Calculated properties

formula  case  method  remark  binding energy (positive if bound) relative to 2 separate atoms of interstitial H 6.5 Å into the Si (Fermi level at the VBM of Si) [eV]  binding energy (positive if bound) relative to 2 separate atoms of interstitial H 6.5 Å into the Si (Fermi level at mid-gap of Si) [eV]  binding energy (positive if bound) relative to 2 separate atoms of interstitial H 6.5 Å into the Si (Fermi level at the CBM of Si) [eV]
O vacancy with added 2 H near the interface of HfO2/SiO2 on Si(001) (model 2)  0.0 Å beneath the top (001) surface of Si in contact with SiO$_2$, interface 1  HSE  one site in one model; not checked against measurements  1.95  3.08  2.68